Calculated properties

We ran r2SCAN on Ti2Mo2AlC3 (space group P63/mmc, hexagonal) and found that its volume is 12 Å^3/atom.